Simulation summary

Crystal, Space group, Case, Functional, Result
Fe2NiB3, R32, on the lattice of Fe2RuB3, PBEsol+SOC, net spin moment 0.25 μ_B/atom
Pb₄ScTiZr₄, "P4/m, tetragonal", -, r2SCAN+SOC, volume per atom 23.4 Å^3/atom
Bi₂CaO₆, "P-31m, trigonal", (10-10)-plane biaxial strain: +1%, DFT-PBEsol, volume per atom 14.9 Å^3/atom
Al₃Co₈Fe₄Si, "Pm-3m, cubic", -, DFT-r2SCAN, volume per atom 11.2 Å^3/atom